Calculated properties

* fluorinated monoclinic HfO2(-111), with 18.3 F per nm², reaction Hf(hfac)* + 3 F* → Hf vacancy + HfF3(hfac)(g) at a top Hf atom (originally bonded to already come out onto the surface, 6.3 Å from its site, and has 6 F), in a rebuilt form of the surface, 1.31 nm² cell: r2SCAN+rVV10 (remark: not checked against measurements; the surface has many rebuilt forms, and lower ones may exist; the surface is metastable, as it has a lower form) etch product desorption energy 3.23 eV
* underdense amorphous InGaZnO4 of density 5.24 g/cm³, In atom (bonded to 5 O at 2.05 to 2.38 Å), defect-free, quenched sample 2: r2SCAN with semicore states (remark: such values missed their lab check, which had only other elements; a learned potential made the glass) QCC C_Q for In-115 -237 MHz
* alpha-quartz SiO2, selenium replacing oxygen, charge -1, spin 1/2, about C1 symmetry, nucleus: O with 2 Si at 1.60 to 1.61 Å, 3.47 Å from the atom with the most spin: r2SCAN on HSE06 geometries (remark: this charge is never the stable one) ¹⁷O nuclear quadrupole coupling e²Qq/h -5.14 MHz, Voronoi atomic spin population ρ 0.022 electrons
* amorphous Al2O3 with 7.2 OH per nm², C atom (bonded to 3 H and F) of intact adsorbed CH3F, coverage 0.90 per nm²: r2SCAN ΔSCF on r2SCAN+rVV10 geometries (remark: not checked against measurements; one small patch, and a learned potential made the glass; the surface is metastable, as it has a lower form) initial-state part of the C 1s shift (relative to C bonded to 3 H and F in gaseous CH3F) 0.82 eV
* atomic H adsorbed on β-Si3N4(0001) with 6.0 Cl and 6.0 NH per nm², coverage 0.67 per nm²: ωB97M-V//r2SCAN+rVV10 (remark: not checked against measurements) E_ad (negative values indicate attraction to the surface) 0.10 eV, adsorption energy referenced to half a gas-phase H2 molecule 2.45 eV
* a-InGaO (In:Ga = 1:5), O atom (bonded to 1 In and 3 Ga at 1.98 to 2.29 Å), defect-free, quenched sample 1: r2SCAN with semicore states (remark: such values missed their lab check; a learned potential made the glass; the sign means little, as η is near 1) NQCC C_Q for ¹⁷O -0.82 MHz
* surface reaction cyclo[CH2CH2CHCHCH](ads) → CpH(ads) + H(ads) on Ru(10-11): r2SCAN+rVV10//rev-vdW-DF2 (remark: the same calculation in rev-vdW-DF2 missed its lab check) E_TS − E_IS, with the adsorbed reactant as initial state 0.13 eV
* adsorbate-free Mo (110) facet, In atom (in CH3In; bonded to C, and to 4 Mo of the surface) of reacted InMe3 (split into CH3In (on Mo) and 2 × CH3 (on Mo)), coverage 0.89 per nm²: RPBE ΔSCF on r2SCAN+rVV10 geometries (remark: its lab check passed, but had no case like this; its calibration, in a metal, may not carry over; other products may be lower) BE(In 3d5/2) relative to the Fermi edge with single-line experimental calibration 443.50 eV
* beta-Ga2O3, silicon at an interstitial site: DD-RSH-CAM (remark: a lower state may be missing; the host's gap may be too wide; this method missed its lab check) (4+/2+) transition level above the valence band 4.61 eV, (4+/2+) transition level below the conduction band 1.13 eV, (2+/0) transition level above the valence band 5.60 eV, (2+/0) transition level below the conduction band 0.14 eV
* amorphous In-Ga-Zn-O (In:Ga:Zn = 2:2:1), O atom (bonded to 1 In, 1 Ga and 2 Zn; to 1 Ga and 2 Zn without the defect; 3.06 Å from the defect) at interstitial H (charge +1; as a hydroxyl; nearest metals Zn at 2.3 Å, Zn at 2.5 Å, In at 2.7 Å, Ga at 2.9 Å and Ga at 3.0 Å): r2SCAN (remark: not checked against measurements; a learned potential made the glass; includes a lasting rearrangement of the glass; without the cell's charged background, about 0.2 eV higher per unit of positive charge; with the core hole its sign may differ) O 1s binding energy shift in the initial-state approximation, relative to the O mean in the pristine film 0.07 eV, defect-induced initial-state shift in the O 1s binding energy of the same atom 0.62 eV